Simulation summary

## Be4ScC2N (space group R3m), ion: Be, by: vacancy, directions: 1
a search for hops corrected in HSE06 (with a learned potential, which alone relaxed some or all structures) results
Be vacancy migration barrier along the lowest-energy path (HSE06): 0.76 eV